Calculated properties

When the surface reaction TiCl₄(ads) + SiI₃(ads) → TiCl₃(ads) + SiClI₃(ads) on Si/Ti-terminated Ti₅Si₃(0001) is calculated with r2SCAN+rVV10//rev-vdW-DF2 (remark: the same calculation in rev-vdW-DF2 missed its lab check; run without spin, with rev-vdW-DF2's change with spin added; the program warned about an electronic state; close to its periodic image, so may depend on the cell's size; a much lower path may exist; the path's real top is probably higher; only an estimate, as no saddle converged), the activation energy Ea (reference: reactants adsorbed separately) is 2.51 eV. When gaseous SnCpCl3 (name: trichloro(cyclopentadienyl)tin) is calculated with binary-encounter-Bethe (BEB) theory on G0W0 levels//ωB97X-D3(BJ) (remark: this method missed its lab check), the maximum of the total ionization cross section σ_ion(E) for electron collisions is 25.3 Å². When the etch step (*O)3SiF + HF(g) + NH3(g) → (*O)2SiF2 + *OH + NH3(g) (HF breaking the Si-O back bond, with NH3 as the proton's relay; once the site has reacted with 1 HF) on bare (0001) surface of α-quartz SiO₂, capped by siloxane (Si–O–Si) bridges (1.44 nm² supercell) is calculated with RPBE//r2SCAN+rVV10 (remark: not checked against measurements), the coadsorption energy E_coads of both reactant molecules (negative = bound) is -0.45 eV, the ΣE(isolated products) − ΣE(isolated reactants) is 0.01 eV, the ΔE on going from isolated reactants to isolated products at the preferred site among those tested is -0.07 eV, the energy of the adsorbed products relative to the separated reactants is -0.12 eV and the desorption energy E_des of the volatile product is 0.13 eV. When monolayer PbGeSSe adopting the SnS structure, with Ge and Se located above Pb and S (with the polar displacement along the diagonal, on its own relaxed lattice) is calculated with r2SCAN+rVV10 (remark: not checked against measurements), the energy measured from that of the polar phase is 19.87 meV per 4-atom cell. We ran r2SCAN meta-GGA on Ru (space group Fm-3m) (in compression along [110], other stresses relaxed) (remark: past the first instability in r2SCAN) and found that its ρv² of the softest acoustic phonon as q → 0 (compressive strain ε = 8%) is 113.6 GPa and its ρv² of the softest acoustic phonon as q → 0 (compressive strain ε = 14%) is 39.8 GPa. We ran HSE06//r2SCAN+rVV10 on initially bare monoclinic WO3(001), after replacing 5.5 O per nm² by 2 Cl each (1.08 nm² cell) (remark: a rebuilt layer, which a real surface needn't reach) and found that its shift of the vacuum level from the unmodified surface, relative to the potential deep in the slab is 0.17 eV. When a Ga atom (neighbours O at 1.84, 1.90, 1.93 and 1.95 Å; H at 1.69 Å; nearest metal Zn at 2.93 Å; 1.69 Å from the defect) at an O vacancy with one H 6.8 Å away (charge +1; as H on metal; the missing O was bonded to 2 In, 1 Ga and 1 Zn; the metals nearest to the vacant site are Zn at 1.9 Å, In at 1.9 Å, Ga at 2.3 Å, In at 2.5 Å and In at 3.4 Å) in amorphous 3:2:1 indium-gallium-zinc oxide is calculated with r2SCAN ΔSCF (remark: not checked against measurements; a learned potential made the glass; includes a lasting rearrangement of the glass; without the cell's charged background, about 0.2 eV higher per unit of positive charge), the Ga 2p core-level shift (CLS) from the mean Ga binding energy in the pristine film is -0.45 eV. We ran TASK on substitutional N on the O site near the interface of SiO₂ on the polar faces of GaN (a-SiO₂/GaN(0001̄) N-face, interface 2, 1.2 Å into the a-SiO₂, site bonded to 2 Si) (remark: one site in one model; includes a wider rearrangement of the stack; not converged with the cell's size; the same calculation in HSE06 missed its lab check) and found that its trap energy ET − EV for the +2/+1 transition, with respect to the GaN valence band is 0.03 eV and its trap energy ET − EV for the +1/-1 transition, with respect to the GaN valence band is 1.53 eV. We ran optB88-vdW//rev-vdW-DF2 on Zr(CH3C(CH2)CH3)Cp2Cl adsorbed on Al-terminated D023-ZrAl3(110) (remark: the same calculation in rev-vdW-DF2 missed its lab check) and found that its formation energy referenced to solid Zr and gas-phase CH₄, HCl and H₂ is 9.56 eV. When a shorted capacitor of tetragonal (P4mm) PbZr0.5Ti0.5O3 (001) between Co-ended CoAl(001) electrodes (17 cation planes thick, ending in PbO, ordered alloy, CsCl-type CoAl strained to fit the film, abrupt single-domain model) is calculated with PBEsol on r2SCAN+rVV10 geometries (remark: the same calculation in HSE06 missed its lab check; sensitive to spin), the n-type Schottky barrier with polarisation pointing away from the interface is 1.06 eV, the electron barrier height for polarization directed toward the interface is 0.32 eV, the hole injection barrier at the electrode from which the polarization points away is 1.33 eV and the Φp (P pointing toward the interface) is 2.08 eV. When the surface reaction Co(CH₂CHCH₂)(CO)₃(ads) → Co(CO)₃(ads) + CH₂CHCH₂(ads) on Co/Si-terminated CoSi(100) with preadsorbed Si at a coverage of 14.1 nm⁻² (1.56 nm² surface supercell) is calculated with harmonic transition-state theory on r2SCAN+rVV10//rev-vdW-DF2 (remark: the same calculation in rev-vdW-DF2 missed its lab check on clean surfaces' barriers; the surface itself rearranges; the barrier may be far too high, as the path may not begin at the reactant's lowest pose; the energy of spin polarization is rev-vdW-DF2's; DFT didn't follow the whole path; the slab's lower magnetic state isn't used; may be too fast, as any rise to the separated fragments isn't counted), the log₁₀ of the forward rate constant kf (s⁻¹) at 200 °C is 1.9, the log₁₀ of the forward rate constant kf (s⁻¹) at 300 °C is 4.1 and the log₁₀ of the forward rate constant kf (s⁻¹) at 400 °C is 5.6. When an O atom (of a hydroxyl; neighbours Zn at 2.04 Å (which has 5 O), Zn at 2.08 Å (4 O), In at 2.26 Å (5 O); H at 0.989 Å; 0.99 Å from the defect) at interstitial H (charge -1; as a hydroxyl; nearest metals Zn at 2.4 Å, Zn at 2.5 Å, In at 2.7 Å, In at 2.9 Å and In at 3.0 Å) in amorphous 2:1:2 indium-gallium-zinc oxide is calculated with HSE06 ΔSCF on r2SCAN geometries (remark: a learned potential made the glass; it may ionize in a larger cell; metals trap two of the electrons, and in HSE06 such forms are almost never as stable as charge +1; includes a lasting rearrangement of the glass; without the cell's charged background, about 0.2 eV higher per unit of positive charge), the O 1s core-level shift (CLS) from the mean O binding energy in the pristine film is 0.58 eV. When an O atom (bonded to 1 In, 1 Ga and 2 Zn; 2.57 Å from the defect) at an O vacancy with one H 3.6 Å away (charge -1; as H on metal; the missing O was bonded to 2 In and 1 Zn; the metals nearest to the vacant site are In at 1.6 Å, In at 2.1 Å, In at 2.2 Å, Zn at 2.6 Å and Zn at 3.1 Å) in amorphous 3:1:1 indium-gallium-zinc oxide is calculated with r2SCAN meta-GGA (remark: such values missed their lab check; a learned potential made the glass; it may ionize in a larger cell; metals trap two of the electrons, and in HSE06 such forms are almost never as stable as charge +1), the ¹⁷O quadrupolar coupling constant C_Q is -3.39 MHz and the EFG asymmetry parameter η is 0.59. When InAs (space group F-43m) doped with N to 1.1×10²¹ cm⁻³ (6.25% substitution of As) (neutral dopants in a periodic supercell, lattice constants fixed at the undoped r2SCAN+rVV10 values, without SOC) is calculated with LAK on r2SCAN geometries (remark: not checked against measurements), the zone-folding-corrected conduction-band group velocity relative to the undoped band's, at the Fermi level that one electron per dopant would give is 1.02, the fraction of spectral weight remaining in the unfolded conduction band at the one-electron-per-dopant filling level is 56 %, the proportion of conduction-band wavefunction weight on N sites at EF assuming one electron per dopant is 7.7 % and the wavefunction weight of the undoped conduction band on the replaced atom, at the nominal Fermi level for one electron per impurity atom is 3.2 %. We ran ωB97X-D3(BJ) on the vapor-phase ligand metathesis of RhHCl₂ with BH₃ giving RhH₂Cl and BH₂Cl and found that its new Rh–H bond length in the first product is 1.50 Å, its first-product Mayer bond order for the newly created Rh–H bond is 0.96 and its Hirshfeld partial charge on the Rh atom of the first product is 0.34 e. We ran LAK on r2SCAN geometries on an O atom (bonded to 2 Ga and 2 Zn; to 1 Ga and 2 Zn without the defect; 3.99 Å from the defect) at interstitial H (charge +1; as a hydroxyl; nearest metals Ga at 2.5 Å, Zn at 2.6 Å, Ga at 3.2 Å, Zn at 3.3 Å and Ga at 3.3 Å) in amorphous Ga-Zn oxide (Ga:Zn = 2:1) (remark: such values missed their lab check; a learned potential made the glass; includes a lasting rearrangement of the glass) and found that its ¹⁷O quadrupolar coupling constant C_Q is 3.01 MHz. When gaseous Zr(NMe2)2 (name: bis(dimethylamido)zirconium) is calculated with ωB97M-V//ωB97X-D3(BJ) (remark: a ground state's spin is unsure; spin-contaminated), the weight of the vertical-ionisation hole orbital outside the span of the occupied free-atom shells is 5 %. When the reaction Zr-O + HCl → Zr-Cl + H-O of one molecule with one Zr-O bond in non-crystalline Zr₂Al₂O₇ (at a representative 2.18 Å Zr–O bond, with the attacked Zr coordinated by 7 O, and the leaving O by 1 Al and 3 Zr at 99°, 99° and 131° to that bond) is calculated with PBE0-D3(BJ) on r2SCAN+rVV10 geometries (remark: the same calculation in r2SCAN+rVV10 missed its lab check on reaction energies; a learned potential made the glass; other bonds change too; the search is unsure in glasses with a metal; the molecule falls apart with no barrier; the attacked bond doesn't fully break; includes a lasting rearrangement of the glass), the energy of reaction from the separated gas molecule and glass, negative when energetically favored is 1.76 eV. We ran r2SCAN meta-GGA on Ca on Y's site in cubic Y2O3 (space group Ia-3) (on the Y site with 6 O neighbours at a mean 2.28 Å, net spin 1 μB at charge 0 and 0 μB at charge -1) (remark: the same atoms are lower as another defect; depends on the cell's size; the host also self-traps holes; from an extrapolated curve; such barriers missed their lab check, and real ones can be far lower) and found that its hole capture barrier Eb (classical, CCD, initial charge state q = -1) is 0.02 eV and its Marcus barrier height for hole trapping at the defect with charge -1 is 0.02 eV. When O_i near the a-HfO₂/a-InGaZn₄O₇ interface (0.1 Å deep into amorphous InGaZn₄O₇ (interface 2), Q = +2 bonded to 2 O, Q = -2 bonded to 1 Ga + 1 Hf + 1 Zn) is calculated with r2SCAN meta-GGA (remark: one site in one model; the glass itself may hold the carrier; the same calculation in HSE06 missed its lab check), the thermodynamic charge-state transition energy (+1/0) measured from the valence band top of amorphous InGaZn₄O₇ is 0.86 eV. When Cu randomly substituted for Hf in HfN (hafnium nitride) (space group Fm3̄m) (6% of Hf sites, equivalent to 2.9 per 100 total lattice sites) is calculated with r2SCAN on PBEsol geometries, the density of states at the Fermi level is 0.27 states/(eV atom). We ran r2SCAN meta-GGA on B on Si's site next to a vacancy of Si in zinc-blende SiGe (space group F-43m) (an ordered alloy, charge 0, Cs symmetry, local vibrational mode: the 3rd highest of 3, mainly a stretch of Ge-B) (remark: the cell may be too small; may depend on the cell's size and k-points) and found that its harmonic wavenumber is 486 cm-1 and its harmonic wavenumber ν̃ after ¹¹B → ¹⁰B isotope substitution of the defect boron atom is 507 cm-1. When an O atom (bonded to 1 Ga and 2 Zn; to 1 Ga and 3 Zn without the defect; 2.72 Å from the defect) at an O vacancy (charge 0; the missing O was bonded to 2 Ga and 2 Zn; nearest metals Ga at 1.5 Å, Ga at 1.6 Å, Zn at 2.5 Å, Zn at 2.8 Å and Zn at 3.3 Å) in amorphous 1:1:4 indium-gallium-zinc oxide is calculated with HSE06 on r2SCAN geometries (remark: such values missed their lab check; a learned potential made the glass; includes a lasting rearrangement of the glass), the ¹⁷O quadrupolar coupling constant C_Q is 4.79 MHz. When an In atom (bonded to 6 O; 3.65 Å from the defect) at an O vacancy holding one H (charge -1; as H on metal; the missing O was bonded to 1 In, 1 Ga and 2 Zn; nearest metals In at 1.7 Å, Zn at 2.1 Å, Zn at 2.2 Å, Ga at 2.6 Å and Ga at 3.5 Å) in amorphous 1:1:2 indium-gallium-zinc oxide is calculated with r2SCAN meta-GGA (remark: not checked against measurements; a learned potential made the glass; metals trap two of the electrons, and in HSE06 such forms are almost never as stable as charge +1; without the cell's charged background, about 0.2 eV higher per unit of positive charge; with the core hole its sign may differ), the initial-state contribution to the In 1s binding energy shift from the average over In atoms in the defect-free film is -0.26 eV and the initial-state ΔBE(In 1s) vs. the same atom without the defect is -0.01 eV. When V_O in InGaZnO₄ (IGZO) (space group P2/m) (Ga and Zn ordered in rows, charge +1, spin 1/2, on the O site with 3 In and 1 Zn at a mean 2.12 Å, about Cs symmetry, nucleus: O with 1 Ga at 1.99 Å and 3 In at 2.18 to 2.23 Å, 2.18 Å from the atom with the most spin, mean of 2 alike) is calculated with HSE06 hybrid DFT (remark: this charge is never the stable one), the isotropic hyperfine parameter a for ¹⁷O is -67.0 MHz, the axial component of the ¹⁷O hyperfine tensor, (A∥ − A_iso)/2 is -8.55 MHz, the ¹⁷O CQ is -1.64 MHz, the EFG asymmetry parameter η is 0.52, the spin density integrated over the atom's Voronoi cell is 0.058 electrons and the l = 0 projected spin population in the atom's PAW sphere is 0.007 electrons. When a C atom (in C3H9Si; bonded to 3 H and Si; one of 3 alike) of reacted SiHMe3 (split into C3H9Si (on Pd) and H (on Pd)) on bare Pd(111) (coverage 0.95 per nm²) is calculated with RPBE ΔSCF on r2SCAN+rVV10 geometries (remark: not checked against measurements; other products may be lower), the core-level C 1s binding-energy shift (relative to C bonded to 3 H and Si in gaseous SiHMe3, after adding the adsorbate-free surface's work function) is -1.60 eV. When an As vacancy with added 2 H near the interface of Al2O3 on As-terminated In0.5Ga0.5As(001) (1.1 Å into the In0.5Ga0.5As from interface 1, the upper As-terminated (001) face of In0.5Ga0.5As against Al2O3) is calculated with HSE06 hybrid DFT (remark: one site in one model; the passivant doesn't stay bonded at the defect; its depth differs with its charge; this method missed its lab check), the isotropic 69Ga hyperfine splitting constant of the atom bearing the most spin density, in the +2 charge state is 1650.4 MHz. We ran LAK on r2SCAN geometries on InGaZnO₄ (R3m) with [Si_Zn] = 4.9×10²⁰ cm⁻³ (4% of all Zn sites) (periodically doped crystal, Ga and Zn segregated by layer, neutral dopants in a Cs configuration, cell held at the pristine r2SCAN size and shape, no spin-orbit interaction) (remark: not checked against measurements) and found that its height of the Fermi level above the conduction band bottom for rigid-band doping of the pure crystal to the same free-electron density is 1.107 eV and its rigid-band density of states at the Fermi level of the undoped host at the same electron concentration is 1.7e+21 per eV per cm³. We ran HSE06+rVV10 on r2SCAN+rVV10 geometries on one Ga atom on free-standing monolayer 1H-MoSe2 with O in place of one Se of the upper face (where it lands from above, in a periodic sheet of 81 atoms) (remark: the spin state depends on the k-mesh) and found that its highest occupied level relative to vacuum on the atom side is -4.24 eV and its lowest unoccupied molecular orbital (LUMO) energy with respect to the vacuum on the atom's side of the sheet is -3.82 eV. We ran rev-vdW-DF2 on the reaction TiCl₄(gas) + 8 SiH₃Cl(gas) ⟶ TiSi₂(solid) + 6 SiH₂Cl₂(gas) + 6 H₂(gas) (remark: this method missed its lab check, putting depositions too far uphill) and found that its electronic energy of reaction is -0.78 eV, its Gibbs free energy of reaction at 200 °C and 1 bar partial pressure of each gas is -2.21 eV, its Gibbs free energy of reaction at 300 °C and 1 bar partial pressure of each gas is -2.48 eV and its Gibbs free energy of reaction at 400 °C and 1 bar partial pressure of each gas is -2.76 eV. When Al on Si's site next to interstitial H in HfSiO4 (space group I41/amd) (charge -1, spin 1/2, about C1 symmetry, nucleus: Hf with 8 O at 2.11 to 2.27 Å, 4.17 Å from the atom with the most spin) is calculated with HSE06 hybrid DFT (remark: this charge is never the stable one; the isotropic part lacks core polarization), the A_iso(¹⁷⁷Hf) is 11.6 MHz and the dipolar ¹⁷⁷Hf hyperfine coupling constant T (A∥ = a_iso + 2T) is 0.86 MHz. When the first transition state in the aqueous cleavage of the Si-N bond of Si(OSiH3)(NH2)2-NHSiH3 (a cluster model of silicon oxynitride) by OH⁻ with N(CH3)4⁺ (3 further explicit waters, etchant at 1 mol/L, its parts already together, associative path; at this point: Si-O forms) is calculated with B3LYP-D4/C-PCM, the Si-N bond distance (bond to the leaving group) is 1.723 Å, the magnitude of the imaginary vibrational frequency is 101 cm-1, the Si-O distance (forming bond) is 2.737 Å and the angle of the bond being formed to the leaving-group bond is 75 °.